First-principles data

monoclinic HfO2(-111) after fluorination to a coverage of 18.3 F/nm², one impact of a neutral 50 eV Xe atom, at normal incidence onto a 0 K slab, aimed 0.1 Å from the highest Hf, flight line 0.54 Å from F (1.8 Å above the top) and 0.10 Å from Hf (at the top), depth below the top host atom, heights above it negative; r²SCAN molecular dynamics (remark: one trajectory, not a mean); kinetic energy (KE) of the bombarding particle after 1.3 fs 50.01 eV; kinetic energy (KE) of the bombarding particle after 8.9 fs 49.90 eV; kinetic energy (KE) of the bombarding particle after 16.5 fs 48.76 eV; kinetic energy (KE) of the bombarding particle after 24.3 fs 42.51 eV; kinetic energy (KE) of the bombarding particle after 33.9 fs 29.51 eV; kinetic energy (KE) of the bombarding particle after 44.3 fs 21.99 eV
a-SiO2 with an areal Si-CH3 density of 4.1 per nm², one impact of a neutral 25 eV Ar atom, normal incidence, b = 1.54 Å and 1.40 Å to O atoms at 3.2 Å and 5.8 Å below the top respectively, Ts = 0 K, taken at maximum projectile force; r²SCAN molecular dynamics (remark: the total energy wasn't well conserved; one trajectory, not a mean; a learned potential made the glass); instantaneous projectile kinetic energy 3.25 eV
bare Mo(110), one impact of a neutral 50 eV Ar atom, incident along the normal, on a line that passes 1.56 Å from Mo at the top and 1.68 Å from Mo at the top, slab at 0 K, depths below the host's highest atom, negative above it; r²SCAN molecular dynamics (remark: one trajectory, not a mean); kinetic energy (KE) of the bombarding particle after 0.8 fs 50.03 eV; kinetic energy (KE) of the bombarding particle after 5 fs 49.97 eV; kinetic energy (KE) of the bombarding particle after 9.2 fs 49.61 eV; kinetic energy (KE) of the bombarding particle after 13.4 fs 48.45 eV; kinetic energy (KE) of the bombarding particle after 17.7 fs 44.46 eV; kinetic energy (KE) of the bombarding particle after 22.4 fs 33.28 eV
reconstructed adsorbate-free β-Si3N4(0001), one impact of a neutral 35 eV Ar atom, at normal incidence, aim 0.1 Å from the highest Si, passing 0.10 Å from Si 0.6 Å beneath the top and 1.66 Å from N at the top, slab at T = 0 K, depths relative to the highest host atom (positive below, negative above); r²SCAN molecular dynamics (remark: one trajectory, not a mean); kinetic energy (KE) of the bombarding particle after 50.3 fs 1.75 eV; kinetic energy (KE) of the bombarding particle after 70.6 fs 2.10 eV; kinetic energy (KE) of the bombarding particle after 90.8 fs 2.16 eV; kinetic energy (KE) of the bombarding particle after 110 fs 2.18 eV
clean TiN(100), one impact of a neutral 50 eV Ar atom, incident at 55° from the normal, on a line that passes 1.89 Å from N at the top and 1.72 Å from Ti 0.2 Å below the top, slab at 0 K, depths below the host's highest atom, negative above it; r²SCAN molecular dynamics (remark: one trajectory, not a mean); kinetic energy (KE) of the bombarding particle after 26.1 fs 46.35 eV; kinetic energy (KE) of the bombarding particle after 30.5 fs 43.57 eV; kinetic energy (KE) of the bombarding particle after 43 fs 25.62 eV; kinetic energy (KE) of the bombarding particle after 60.7 fs 20.24 eV; kinetic energy (KE) of the bombarding particle after 86.8 fs 21.02 eV; kinetic energy (KE) of the bombarding particle after 106.1 fs 21.08 eV
Al(100) without adsorbates, one impact of a neutral 25 eV Ar atom, 0° off normal, aimed 0.1 Å from the uppermost Al, initial line of flight 0.10 Å from top Al and 1.90 Å from Al at depth 2.1 Å, T_sub = 0 K, depth w.r.t. the uppermost host atom (+ below, − above); r²SCAN molecular dynamics (remark: one trajectory, not a mean); kinetic energy (KE) of the bombarding particle after 63.2 fs 0.19 eV; kinetic energy (KE) of the bombarding particle after 105.3 fs 0.01 eV; kinetic energy (KE) of the bombarding particle after 147.7 fs 0.22 eV; kinetic energy (KE) of the bombarding particle after 190.6 fs 0.75 eV; kinetic energy (KE) of the bombarding particle after 245.1 fs 1.45 eV; kinetic energy (KE) of the bombarding particle after 268.5 fs 1.51 eV
bare Cu(111), one impact of a neutral 25 eV Kr atom, incident along the normal, aimed at a point 0.1 Å from the highest Cu atom, on a line that passes 0.10 Å from Cu at the top and 1.36 Å from Cu 2.1 Å below the top, slab at 0 K, depths below the host's highest atom, negative above it; r²SCAN molecular dynamics (remark: one trajectory, not a mean); kinetic energy (KE) of the bombarding particle after 1.3 fs 25.04 eV; kinetic energy (KE) of the bombarding particle after 9.8 fs 25.01 eV; kinetic energy (KE) of the bombarding particle after 18.4 fs 24.86 eV; kinetic energy (KE) of the bombarding particle after 27.1 fs 23.73 eV; kinetic energy (KE) of the bombarding particle after 36.4 fs 13.12 eV; kinetic energy (KE) of the bombarding particle after 38.7 fs 8.16 eV
bare W(110), one impact of a neutral 5 eV F atom, incident along the normal, on a line that passes 0.87 Å from W at the top and 0.84 Å from W 2.1 Å below the top, slab at 0 K, depths below the host's highest atom, negative above it; r²SCAN molecular dynamics (remark: one trajectory, not a mean); kinetic energy (KE) of the bombarding particle after 1.1 fs 6.97 eV; kinetic energy (KE) of the bombarding particle after 8.3 fs 8.29 eV; kinetic energy (KE) of the bombarding particle after 15 fs 9.20 eV; kinetic energy (KE) of the bombarding particle after 22.4 fs 2.37 eV; kinetic energy (KE) of the bombarding particle after 23.7 fs 2.37 eV; kinetic energy (KE) of the bombarding particle after 32 fs 7.73 eV